DFT results

Crystal & Case & Method & Remark & Result \\
\hline
gas-phase reaction MoBr3 → MoBr2 + Br & - & PBE0-D3(BJ) & - & bond dissociation enthalpy (BDE) at 298 K 321.4 kJ/mol; entropy of reaction at 298 K and 1 bar 137 J/(mol K) \\
gas-phase reaction TeCl(SMe) → TeCl + SMe & - & r²SCAN-D4//PBE0-D3(BJ) & not checked against measurements; spin-orbit coupling is treated only roughly & bond dissociation enthalpy (BDE) at 298 K 214.8 kJ/mol \\
the gas-phase reaction ZrFCl3 → ZrFCl2 + Cl & - & r²SCAN-D4//PBE0-D3(BJ) & not checked against measurements & bond dissociation enthalpy (BDE) at 298 K 485.8 kJ/mol \\
gas-phase reaction YCp3(PH3) → YCp3 + PH3 & - & ωB97M(2)//PBE0-D3(BJ) & not checked against measurements & bond dissociation enthalpy (BDE) at 298 K 49.4 kJ/mol \\
gas-phase reaction NF2Cl → NF2 + Cl & - & r²SCAN-D4//PBE0-D3(BJ) & not checked against measurements & bond dissociation enthalpy (BDE) at 298 K 144.3 kJ/mol \\
gas-phase reaction TiF4(NMe3) → TiF4 + NMe3 & - & PBE0-D3(BJ) & not checked against measurements & bond dissociation enthalpy (BDE) at 298 K 85.8 kJ/mol; entropy of reaction at 298 K and 1 bar 164 J/(mol K) \\
gas-phase reaction Fe(guan)3 → Fe(guan)2 + guan & guan: N,N'-diisopropyl-2-dimethylamidoguanidinato & PBE0-D3(BJ) & not checked against measurements; a ground state's spin is unsure & bond dissociation enthalpy (BDE) at 298 K 158.9 kJ/mol; entropy of reaction at 298 K and 1 bar 267 J/(mol K) \\
gas-phase reaction RhCp(CO)(SMe2) → RhCp(SMe2) + CO & - & r²SCAN-D4//PBE0-D3(BJ) & not checked against measurements; a ground state's spin is unsure & bond dissociation enthalpy (BDE) at 298 K 262.3 kJ/mol \\
gas-phase reaction BH3(NH3) → BH3 + NH3 & - & ωB97M-V//PBE0-D3(BJ) & this method missed its lab check & bond dissociation enthalpy (BDE) at 298 K 117.4 kJ/mol; ΔG$_{rxn}$ at 298 K and 1 bar 75 kJ/mol; ΔG$_{rxn}$ at 500 K and 1 bar 46 kJ/mol; ΔG$_{rxn}$ at 700 K and 1 bar 17 kJ/mol \\
gas-phase reaction WO(OtBu)4 → WO(OtBu)3 + OtBu & - & ωB97M(2)//PBE0-D3(BJ) & not checked against measurements & bond dissociation enthalpy (BDE) at 298 K 362.0 kJ/mol \\
gas-phase reaction Ru(PhEt)(chd) → Ru(PhEt) + chd & PhEt: ethylbenzene, chd: 1,3-cyclohexadiene & PBE0-D3(BJ) & not checked against measurements & bond dissociation enthalpy (BDE) at 298 K 347.4 kJ/mol; entropy of reaction at 298 K and 1 bar 211 J/(mol K) \\
gas-phase reaction Rh(thd)(cod) → Rh(cod) + thd & cod: 1,5-cyclooctadiene, thd: 2,2,6,6-tetramethyl-3,5-heptanedionato & ωB97M(2)//PBE0-D3(BJ) & not checked against measurements & bond dissociation enthalpy (BDE) at 298 K 459.5 kJ/mol \\
gas-phase reaction SbH2(iPr) → SbH2 + iPr & - & r²SCAN-D4//PBE0-D3(BJ) & - & bond dissociation enthalpy (BDE) at 298 K 186.8 kJ/mol \\
gas-phase reaction TaF5(OH2) → TaF5 + H2O & - & CCSD(T)//PBE0-D3(BJ) & not checked against measurements & bond dissociation enthalpy (BDE) at 298 K 89.8 kJ/mol \\
gas-phase reaction In(OMe) → In + OMe & - & CCSD(T)//PBE0-D3(BJ) & not checked against measurements; spin-orbit coupling is treated only roughly & bond dissociation enthalpy (BDE) at 298 K 333.6 kJ/mol \\
the gas-phase reaction Zr(NMe2)4(C2H4) → Zr(NMe2)4 + C2H4 & - & CCSD(T)//PBE0-D3(BJ) & not checked against measurements; a ligand is only loosely held & bond dissociation enthalpy (BDE) at 298 K 13.0 kJ/mol \\
the gas-phase reaction ZnCl(hfac) → ZnCl + hfac & hfac: hexafluoroacetylacetonato & r²SCAN-D4//PBE0-D3(BJ) & not checked against measurements & bond dissociation enthalpy (BDE) at 298 K 407.7 kJ/mol \\
gas-phase reaction ZrPh(OMe)3 → Zr(OMe)3 + Ph & - & PBE0-D3(BJ) & not checked against measurements & bond dissociation enthalpy (BDE) at 298 K 328.1 kJ/mol; entropy of reaction at 298 K and 1 bar 179 J/(mol K) \\
gas-phase reaction W(NtBu)2(OH)2 → W(NtBu)2(OH) + OH & - & CCSD(T)//PBE0-D3(BJ) & not checked against measurements & bond dissociation enthalpy (BDE) at 298 K 467.1 kJ/mol \\
gas-phase reaction ReCp(CO)2(thf) → ReCp(CO)(thf) + CO & thf: tetrahydrofuran & CCSD(T)//PBE0-D3(BJ) & not checked against measurements & bond dissociation enthalpy (BDE) at 298 K 236.8 kJ/mol \\
the gas-phase reaction CdBr → Cd + Br & - & PBE0-D3(BJ) & - & bond dissociation enthalpy (BDE) at 298 K 158.3 kJ/mol; entropy of reaction at 298 K and 1 bar 78 J/(mol K) \\
gas-phase reaction Sn(NH2)2(NMe2)2 → Sn(NH2)2(NMe2) + NMe2 & - & CCSD(T)//PBE0-D3(BJ) & not checked against measurements & bond dissociation enthalpy (BDE) at 298 K 251.1 kJ/mol \\
gas-phase reaction Ir(triaz)3 → Ir(triaz)2 + triaz & triaz: 1,3-diisopropyltriazenido & ωB97M(2)//PBE0-D3(BJ) & not checked against measurements & bond dissociation enthalpy (BDE) at 298 K 318.9 kJ/mol \\
the gas-phase reaction SnH3(SiMe3) → SnH3 + SiMe3 & - & PBE0-D3(BJ) & - & bond dissociation enthalpy (BDE) at 298 K 278.8 kJ/mol; entropy of reaction at 298 K and 1 bar 162 J/(mol K) \\